According to MACE-MPA-0+D3(BJ) (machine-learned potential), ordered GaTe₀.₅Se₀.₅ (P3m1) (at p = 4 GPa) has an atomic volume of 24.5 Å³/atom.

According to GGA-PBEsol, InSc₂YN₄ (Pmm2) (ε_biax = -1% in the (001) plane) has an atomic volume of 12.1 Å³/atom.

At the PET-OMAD-S (machine-learned potential) level, PbZrBa₂O₆ (Fm3̄m) shows an atomic volume of 15.1 Å³/atom.

At the MACE-MPA-0 (machine-learned potential) level, BiSbAs2O10 (P-1) shows an atomic volume of 14.7 Å³/atom.